Computed values

| crystal | space group | system | functional | remark | result |
|---|---|---|---|---|---|
| polar orthorhombic (Pca21) ZrO2 with In on 6.25% of the cation sites and Ta on 6.25% of the cation sites | - | at zero stress, one Zr28In2Ta2O64 SQS realization, spatially uniform switching, roles of polar and spacer layers exchanged | PBEsol | not checked against measurements; another path to the same state is lower | switching barrier Eb 87.2 meV per formula unit |
| CH2(ads) → CH(ads) + H(ads) on the W(110) surface | - | - | rev-vdW-DF2 | - | stretched C-H bond length in the TS geometry (bond breaking) 1.46 Å; abs(ν_imag) at the TS, rigid slab 834 cm^-1; Bader charge on the adsorbate in the transition state (net) -1.01 e; zero-point energy contribution to the forward activation barrier -0.09 eV |
| Σ19 (331)[1-10] symmetric tilt grain boundary in fcc Ag | - | - | r²SCAN + Landauer transport | this method missed its lab check | resistance-area product 0.236 fΩ m²; mean electron reflection probability 17.4 %; Landauer conductance per unit area 0.7389 ×10¹⁵ S/m² |
| adsorbate-free Ru (0001) facet | - | Cl atom (bonded to 3 Ru of the surface; one of 2 alike) of the adsorbed product of the step WCl4* → WCl3* + Cl* (earlier: WCl5 dissociates at its bond to Cl), at a coverage of 0.99/nm² | r²SCAN ΔSCF on r²SCAN+rVV10 geometries | its lab check passed, but had no case like this; the product may have lower forms | Cl 2p3/2 binding energy (referenced to the Fermi level, calibrated to one measured line) 198.84 eV |
| amorphous ternary oxide containing indium and gallium in a mole ratio of 1 to 5 | - | O atom (neighbours Ga at 1.89 Å (which has 3 O), Ga at 1.91 Å (5 O), In at 2.04 Å (6 O); 3.63 Å from the defect) at an O vacancy holding one H (charge 0; as H on metal; the missing O was bonded to 3 Ga; nearest metals Ga at 1.9 Å, Ga at 1.9 Å, Ga at 2.0 Å, Ga at 3.1 Å and Ga at 3.6 Å) | HSE06 on r²SCAN geometries | not checked against measurements; a learned potential made the glass; this form is never the stable one in HSE06 | Fermi contact coupling A_iso of ¹⁷O -66.9 MHz; smallest-magnitude principal component of the oxygen-17 hyperfine interaction -55.8 MHz; ¹⁷O HFC tensor principal value of intermediate magnitude -56.7 MHz; oxygen-17 principal hyperfine parameter A of largest magnitude -88.1 MHz |
| wurtzite ZnO | P63mc | F on O's site next to N on O's site, in its lowest form at each charge | r2SCAN | not checked against measurements | lowest eigenvalue of the elastic dipole tensor in charge state +1, with the Fermi level at the VBM (positive for lattice expansion) 3.7 eV; elastic dipole P_mid (intermediate eigenvalue, positive for outward expansion of the crystal), charge +1, EF = VBM 5.9 eV; most positive principal value of the elastic dipole tensor for charge state +1, Fermi level pinned at the VBM (positive for an expansive defect) 7.4 eV |
| reaction Ni(CH2CHCH2)(Cp)* → Ni(Cp)* + CH2CHCH2* on Ni/Si-terminated NiSi(111) | - | - | rev-vdW-DF2 | - | stretched Ni-C bond length in the TS geometry (bond breaking) 2.86 Å; abs(ν_imag) at the TS, rigid slab 91 cm^-1; Bader charge on the adsorbate in the transition state (net) -0.64 e; zero-point energy contribution to the forward activation barrier -0.04 eV |
| the reaction CH3CHCH2* → CH3CHCH* + H* on Al-terminated Al3Ti(110) | - | - | RPBE//rev-vdW-DF2 | the reactant is unbound in this method, so this means little | activation energy from the adsorbed reactant 0.80 eV |
| amorphous SiO2 surface at a coverage of 4.1 OH per nm² | - | O atom (in a molecule with no bond to the surface; bonded to H and C; donating an H bond to O) of intact adsorbed CF3COOH, at a coverage of 0.69/nm² | r²SCAN ΔSCF on r²SCAN+rVV10 geometries | its lab check passed, but had no case like this; one small patch, and a learned potential made the glass; the surface is metastable, as it has a lower form | binding energy Eb of the oxygen 1s level with respect to the vacuum level of the surface without adsorbates (calibrated to one measured line) 540.12 eV; O 1s CLS relative to the substrate component 1.91 eV; initial-state component of the O 1s binding energy shift with respect to the substrate line 1.48 eV; final-state contribution to the O 1s core-level shift relative to the substrate peak 0.43 eV |
| MgO | - | Ba on the Mg site, neutral charge state | HSE06 (partly with r²SCAN force constants) + T-matrix and Boltzmann transport | the same calculation in r2SCAN missed its lab check | critical defect concentration for a 10% drop in κL at 300 K 1.3e+19 cm^-3; critical defect concentration for a 50% drop in κL at 300 K 1.9e+20 cm^-3 |
| yttrium-doped Al0.67Sc0.33N, rocksalt phase, doping level 4.17% of cation sites | - | σ = 0, single SQS configuration, Al30Sc16Y2N48 | PBEsol | the same calculation in HSE06 missed its lab check | calculated band gap Eg (counting any defect levels) 1.01 eV |
| free pair of neutral beryllium and arsenic atoms | - | most stable electronic state found within the spin-unrestricted approach | scalar-relativistic r²SCAN | - | net number of unpaired electrons at 1.4 Å 1; net number of unpaired electrons at 1.5 Å 1; net number of unpaired electrons at 1.6 Å 1; net number of unpaired electrons at 1.8 Å 1; net number of unpaired electrons at 2 Å 3 |
| uncovered Pt(111) substrate | - | one impact of a neutral 6.8 eV Xe atom, incidence angle 30° from the surface normal, impact parameters 1.11 and 1.77 Å to two top-layer Pt atoms, slab at 0 K, at peak force on the projectile | RPBE on r²SCAN geometries | not checked against measurements; one trajectory, not a mean | E_pot relative to the resting slab plus the isolated projectile 4.91 eV |
| gaseous InH(NH3)⁺ | - | doublet, cation of: amminehydridoindium | ωB97X-D3(BJ) | - | q_Hirshfeld(In) 0.70 e; Hirshfeld charge of the monatomic H ligand on the In center -0.05 e; Hirshfeld charge of the ammine ligand 0.34 e; net Hirshfeld spin population at the In site 0.71; Hirshfeld spin population on the terminal H atom bonded to the central In 0.23; sum of Hirshfeld atomic spin populations over the NH3 ligand 0.06 |
| AlB2-type YB2 | P6/mmm | - | r²SCAN + Boltzmann transport with electron-phonon scattering | this method missed its lab check | phonon-limited electrical resistivity along a at 295 K 13.8 uOhm cm; electron-phonon resistivity at 295 K along [001] 15.2 uOhm cm; resistivity due to phonon scattering at T = 295 K (1/σ_avg, with σ averaged over directions) 14.2 uOhm cm; electron mean free path λ at 295 K, from the ρλ product and the phonon-limited resistivity 8.71 nm |
| BuSH adsorbed on bare Cu(111) | - | coverage 1.14 per nm², intact | r²SCAN+rVV10 | - | Q_Bader(adsorbate), net 0.06 e; Φ(with adsorbate) − Φ(without adsorbate) -1.13 eV |